Computed values

We ran r2SCAN+rVV10 on the band of the C-H stretch of CH3 bonded to N (one mode per cell) at the reacting site after the step Hf(NMe2)4 → Hf(NMe2)3* + NMe2* on bare GaN(10-10) (1.0 nm² cell) (remark: the product may have lower forms) and found that its avg. bond length (stretching bonds) is 1.092 Å and its interatomic force constant along the bond axis, from the Cartesian Hessian is 29.7 eV/Å².
We ran r2SCAN+rVV10 on the band of the N-C stretch of CH3 bonded to N (mixed with the N-C stretch of CH2 bonded to C and N; C-C stretch of CH3 bonded to C; the 2nd highest in wavenumber of 3 such; 2 modes per cell) at the reacting site after the step O-H* + Hf(NEtMe)4 → O-Hf(NEtMe)3* + HNEtMe on amorphous SiO₂ with a surface OH density of 4.1 nm⁻² (cell area 1.5 nm²) (remark: one small patch, and a learned potential made the glass; the product may have lower forms) and found that its avg. bond length (stretching bonds) is 1.459 Å, its interatomic force constant along the bond axis, from the Cartesian Hessian is 19.3 eV/Å² and its share of the assigned vibration in the band is 36 %.
When the band of the Hf-O stretch of O bonded to Hf and Mo (mixed with the antisymmetric Hf-O stretch of O bonded to three Hf and Mo; the higher in wavenumber of 2 such; 2 modes per cell) at the reacting site after the step O-H* + O-MoO2Cl* → (O)2MoO2* + HCl (earlier: MoO2Cl2 binds at O-H and loses Cl as HCl) on hydroxylated m-HfO₂(-111) (2.3 terminal OH and 2.3 μ-OH per nm²) (cell area 1.3 nm²) is calculated with r2SCAN+rVV10 (remark: other bonds also changed, which the equation doesn't show; the product may have lower forms), the avg. bond length (stretching bonds) is 2.089 Å and the interatomic force constant along the bond axis, from the Cartesian Hessian is 6.5 eV/Å².
We ran DFT (PBEsol) on the band of the C-C stretch of CH bonded to two C and Ru (mixed with the bend of CH bonded to two C and Ru; scissor of CH2 bonded to two C; one mode per cell) at the reacting site after the step Ru(chd)(CO)3 → Ru(chd)(CO)2* + CO (chd = 1,3-cyclohexadiene) on hydroxyl-terminated α-Al₂O₃(0001) (15.3 μ-OH/nm²) (cell area 1.4 nm²) (remark: the product may have lower forms) and found that its avg. bond length (stretching bonds) is 1.420 Å.
We ran DFT (PBEsol) on the band of the antisymmetric Mo-F stretch of F bonded to Al and Mo (mixed with the motion of the slab's own bonds; 2 modes per cell) at the reacting site after the step MoF6 → MoF5* + F* on pristine Al(111) slab (cell area 1.1 nm²) (remark: the product may have lower forms) and found that its avg. bond length (stretching bonds) is 2.136 Å.
When the band of the C-H stretch of CH3 bonded to N (the highest in wavenumber of 3 such; 2 modes per cell) at the reacting site after the step N-H* + Hf(NMe2)4 → N-Hf(NMe2)3* + HNMe2 on NH₂/NH-terminated amorphous Si₃N₄ (4.3 NH₂/nm², 4.3 NH/nm²) (cell area 1.2 nm²) is calculated with rev-vdW-DF2 (remark: one small patch, and a learned potential made the glass; the product may have lower forms), the avg. bond length (stretching bonds) is 1.102 Å.
We ran r2SCAN+rVV10 on the band of the W-O stretch of O bonded to Ga and W (mixed with the Ga-O stretch of O bonded to Ga and W; one mode per cell) at the reacting site before the step O-WF5* + H2O → O-WF4(OH)* + HF (earlier: WF6 binds at O-H and loses F as HF) on amorphous InGaZnO₄ with a surface OH density of 6.9 nm⁻² (cell area 1.2 nm²) (remark: one small patch, and a learned potential made the glass) and found that its avg. bond length (stretching bonds) is 1.797 Å, its interatomic force constant along the bond axis, from the Cartesian Hessian is 29.9 eV/Å² and its share of the assigned vibration in the band is 74 %.
When the band of the symmetric N-C stretch of CH3 bonded to N (one mode per cell) at the reacting site after the step SiMe3(NMe2) → SiMe3* + NMe2* on bare GaAs(110) (cell area 1.4 nm²) is calculated with r2SCAN+rVV10 (remark: the product may have lower forms), the avg. bond length (stretching bonds) is 1.445 Å, the interatomic force constant along the bond axis, from the Cartesian Hessian is 21.0 eV/Å² and the share of the assigned vibration in the band is 76 %.
When the band of the C-H stretch of CH2 bonded to C and two Mo (the lower in wavenumber of 2 such; one mode per cell) at the reacting site after the step Et* → CH2=CH2* + H* (earlier: Et is adsorbed alone) on pristine Mo(110) slab (cell area 1.1 nm²) is calculated with r2SCAN+rVV10 (remark: the product may have lower forms), the avg. bond length (stretching bonds) is 1.127 Å and the interatomic force constant along the bond axis, from the Cartesian Hessian is 22.1 eV/Å².
When the band of the Ti-Cl stretch of Cl bonded to Ti (mixed with the symmetric Ru-Ti stretch of Ti bonded to Cl and three Ru; one mode per cell) at the reacting site after the step TiCl2* → TiCl* + Cl* (earlier: TiCl4 dissociates at its bond to Cl, then the fragment gives Cl to the face) on pristine Ru(0001) slab (cell area 1.0 nm²) is calculated with rev-vdW-DF2 (remark: the product may have lower forms), the avg. bond length (stretching bonds) is 2.244 Å.
When the band of the C-C stretch of CH bonded to two C (mixed with the bend of CH bonded to two C; the 3rd highest in wavenumber of 3 such; one mode per cell) at the reacting site after the step Si-H* + CoCp2 → Si-C5H5* + CoH(C5H5) on H-terminated Si(100)-(2×1) (one H per dimer atom) (cell area 1.2 nm²) is calculated with r2SCAN+rVV10 (remark: the product may have lower forms), the avg. bond length (stretching bonds) is 1.451 Å, the interatomic force constant along the bond axis, from the Cartesian Hessian is 23.1 eV/Å² and the share of the assigned vibration in the band is 54 %.
We ran rev-vdW-DF2 on the band of the antisymmetric Si-C stretch of CH3 bonded to Si (mixed with the rock of CH3 bonded to Si; 2 modes per cell) at the reacting site after the step Si-H* + SiMe3(NMe2) → Si-SiMe3* + HNMe2 on H-saturated Si₀.₅Ge₀.₅(100)-(2×1) with one H per dimerized surface atom (cell area 1.2 nm²) (remark: one random arrangement of the alloy; the product may have lower forms) and found that its avg. bond length (stretching bonds) is 1.885 Å.